Simulation summary

[r2SCAN+rVV10 with HSE06 band edges] cubic zinc telluride, Zr atom occupying a Zn lattice site (Zr_Zn), using elemental reference phases for the atomic chemical potentials (remark: not checked against measurements): formation energy with the Fermi level at midgap = 0.98 eV, thermodynamically stable charge state at E_F = E_VBM + E_g/2 = 1 e
[r2SCAN with HSE06 band edges] hafnium zirconate (HfZrO4) (#4), Al atom occupying a Zr lattice site (Al_Zr), atomically ordered alloy, each species in equilibrium with its pure elemental phase (remark: not checked against measurements): formation energy with the Fermi level at midgap = 3.37 eV, thermodynamically stable charge state at E_F = E_VBM + E_g/2 = -1 e
[r2SCAN with HSE06 band edges] wurtzite aluminium nitride (#186), K atom occupying an Al lattice site (K_Al), using elemental reference phases for the atomic chemical potentials (remark: not converged with the cell's size; not checked against measurements): formation energy with the Fermi level at midgap = 8.06 eV, thermodynamically stable charge state at E_F = E_VBM + E_g/2 = -2 e
[rev-vdW-DF2 with HSE06 band edges] 4H-carborundum, N atom occupying a C lattice site (N_C), Wyckoff site 2b, CN = 4 (Si), d_avg = 1.88 Å, elemental reservoirs (remark: not checked against measurements): formation energy with the Fermi level at midgap = -1.26 eV, thermodynamically stable charge state at E_F = E_VBM + E_g/2 = 1 e
[HSE06] trigonal tellurium (#152), Cr in an interstitial position (Cr_i), using elemental reference phases for the atomic chemical potentials (remark: an unsure finite-size correction; a lower state may be missing; a hybrid suits this metal reservoir poorly; not checked against measurements): formation energy with the Fermi level at midgap = 0.41 eV, thermodynamically stable charge state at E_F = E_VBM + E_g/2 = 1 e, formation energy E_f of the defect with charge +2 for a Fermi level at the top of the valence band = -0.08 eV, formation energy E_f of the defect with charge +1 for a Fermi level at the top of the valence band = 0.05 eV, formation energy E_f of the defect with charge 0 for a Fermi level at the top of the valence band = 0.65 eV
[HSE06] Al7InN8 (#8), Au atom occupying an Al lattice site (Au_Al), ordered alloy, Wyckoff position 4b coordinated by 4 N atoms at 1.90 Å on average, using elemental reservoirs (remark: not checked against measurements): formation energy with the Fermi level at midgap = 7.78 eV, thermodynamically stable charge state at E_F = E_VBM + E_g/2 = -1 e, formation energy E_f of the defect with charge -1 for a Fermi level at the top of the valence band = 10.05 eV, formation energy E_f of the defect with charge -2 for a Fermi level at the top of the valence band = 12.73 eV
[HSE06] 2H-molybdenum(IV) telluride (#194), Si atom occupying a Te lattice site (Si_Te), using elemental reference phases for the atomic chemical potentials (remark: not checked against measurements): formation energy with the Fermi level at midgap = 1.52 eV, thermodynamically stable charge state at E_F = E_VBM + E_g/2 = 0.00 e, formation energy E_f of the defect with charge 0 for a Fermi level at the top of the valence band = 1.52 eV
[r2SCAN with HSE06 band edges] beta-trisilicon tetranitride, As in an interstitial position (As_i), optimal growth conditions for doping, As at 0 eV on a chemical-potential scale where the pure element is 0 (remark: a lower state may be missing; not checked against measurements): formation energy with the Fermi level at midgap = 6.31 eV
[HSE06] hafnium(IV) silicate (HfSiO4) (#141), Mg in an interstitial position (Mg_i), using elemental reference phases for the atomic chemical potentials (remark: a lower state may be missing; not checked against measurements): formation energy with the Fermi level at midgap = 0.59 eV, thermodynamically stable charge state at E_F = E_VBM + E_g/2 = 2 e, formation energy E_f of the defect with charge +2 for a Fermi level at the top of the valence band = -6.62 eV, formation energy E_f of the defect with charge 0 for a Fermi level at the top of the valence band = 4.12 eV
[r2SCAN with HSE06 band edges] rutile (titanium(IV) oxide), Zn in an interstitial position (Zn_i), using elemental reference phases for the atomic chemical potentials (remark: a lower state may be missing; not checked against measurements): formation energy with the Fermi level at midgap = -0.85 eV, thermodynamically stable charge state at E_F = E_VBM + E_g/2 = 2 e
[HSE06] monoclinic ZrO2 (P21/c), interstitial P, with the pure elements as reservoirs (remark: a lower state may be missing; not checked against measurements): formation energy with the Fermi level at midgap = 2.03 eV, thermodynamically stable charge state at E_F = E_VBM + E_g/2 = 3 e, formation energy E_f of the defect with charge +3 for a Fermi level at the top of the valence band = -5.87 eV, formation energy E_f of the defect with charge +1 for a Fermi level at the top of the valence band = 0.59 eV, formation energy E_f of the defect with charge -1 for a Fermi level at the top of the valence band = 8.89 eV, formation energy E_f of the defect with charge -3 for a Fermi level at the top of the valence band = 17.66 eV
[r2SCAN+rVV10 with HSE06 band edges] 2H-MoS2 (P63/mmc), Cl on S's site, with the pure elements as reservoirs (remark: not checked against measurements): formation energy with the Fermi level at midgap = 0.77 eV, thermodynamically stable charge state at E_F = E_VBM + E_g/2 = 1 e
[r2SCAN with HSE06 band edges] Al7GaN8 (#8), Er atom occupying a Ga lattice site (Er_Ga), atomically ordered alloy, each species in equilibrium with its pure elemental phase (remark: the guest's 4f shell is frozen; not checked against measurements): formation energy with the Fermi level at midgap = -0.57 eV, thermodynamically stable charge state at E_F = E_VBM + E_g/2 = 0.00 e
[rev-vdW-DF2 with HSE06 band edges] wurtzite CdS (P63mc), B on Cd's site, with the pure elements as reservoirs (remark: not checked against measurements): formation energy with the Fermi level at midgap = 1.19 eV, thermodynamically stable charge state at E_F = E_VBM + E_g/2 = 1 e
[r2SCAN with HSE06 band edges] zinc-blende gallium monophosphide, Ti in an interstitial position (Ti_i), using elemental reference phases for the atomic chemical potentials (remark: a lower state may be missing; not checked against measurements): formation energy with the Fermi level at midgap = 1.79 eV, thermodynamically stable charge state at E_F = E_VBM + E_g/2 = 1 e
[r2SCAN with HSE06 band edges] diamond cubic elemental silicon (#227), substitutional Gd dopant (Gd_Si), using elemental reference phases for the atomic chemical potentials (remark: not converged with the cell's size; the guest's 4f shell is frozen; not checked against measurements): formation energy with the Fermi level at midgap = 2.44 eV, thermodynamically stable charge state at E_F = E_VBM + E_g/2 = 0.00 e
[HSE06] zinc-blende GeSi (F-43m), Sr on Ge's site, with the pure elements as reservoirs (remark: not converged with the cell's size; not checked against measurements): formation energy with the Fermi level at midgap = 3.41 eV, thermodynamically stable charge state at E_F = E_VBM + E_g/2 = -1 e, formation energy E_f of the defect with charge 0 for a Fermi level at the top of the valence band = 3.52 eV, formation energy E_f of the defect with charge -1 for a Fermi level at the top of the valence band = 3.96 eV, formation energy E_f of the defect with charge -2 for a Fermi level at the top of the valence band = 4.76 eV
[r2SCAN with HSE06 band edges] CuAu-ordered AlGaAs2, Pt atom occupying an Al lattice site (Pt_Al), atomically ordered alloy, each species in equilibrium with its pure elemental phase (remark: not checked against measurements): formation energy with the Fermi level at midgap = 2.45 eV, thermodynamically stable charge state at E_F = E_VBM + E_g/2 = -1 e
[rev-vdW-DF2 with HSE06 band edges] alpha-quartz germanium(IV) oxide (#152), W atom occupying a Ge lattice site (W_Ge), using elemental reference phases for the atomic chemical potentials (remark: not checked against measurements): formation energy with the Fermi level at midgap = -1.44 eV, thermodynamically stable charge state at E_F = E_VBM + E_g/2 = 2 e
[HSE06] alpha-TeO2 (P41212), Sn on Te's site, with the pure elements as reservoirs (remark: not checked against measurements): formation energy with the Fermi level at midgap = -0.41 eV, thermodynamically stable charge state at E_F = E_VBM + E_g/2 = 0.00 e, formation energy E_f of the defect with charge 0 for a Fermi level at the top of the valence band = -0.41 eV, formation energy E_f of the defect with charge -2 for a Fermi level at the top of the valence band = 4.29 eV
[HSE06] YAG (yttrium aluminium garnet), Sn atom occupying an Al lattice site (Sn_Al), Wyckoff 16a site with 6 O neighbours, mean distance 1.92 Å, chemical potentials set to the elemental phases (remark: not checked against measurements): formation energy with the Fermi level at midgap = 4.11 eV, thermodynamically stable charge state at E_F = E_VBM + E_g/2 = 1 e, formation energy E_f of the defect with charge +1 for a Fermi level at the top of the valence band = 0.96 eV, formation energy E_f of the defect with charge -1 for a Fermi level at the top of the valence band = 11.84 eV
[r2SCAN with HSE06 band edges] Al3YN4 (#8), B atom occupying an Y lattice site (B_Y), atomically ordered alloy, each species in equilibrium with its pure elemental phase (remark: not checked against measurements): formation energy with the Fermi level at midgap = 0.91 eV, thermodynamically stable charge state at E_F = E_VBM + E_g/2 = 0.00 e
[r2SCAN with HSE06 band edges] zinc-blende aluminum monophosphide, Ga atom occupying an Al lattice site (Ga_Al), using elemental reference phases for the atomic chemical potentials (remark: not checked against measurements): formation energy with the Fermi level at midgap = 0.47 eV, thermodynamically stable charge state at E_F = E_VBM + E_g/2 = 0.00 e
[rev-vdW-DF2 with HSE06 band edges] zinc-blende GaSb (F-43m), C on Ga's site, with the pure elements as reservoirs (remark: an unsure finite-size correction; a lower state may be missing; not checked against measurements): formation energy with the Fermi level at midgap = 3.98 eV, thermodynamically stable charge state at E_F = E_VBM + E_g/2 = 0.00 e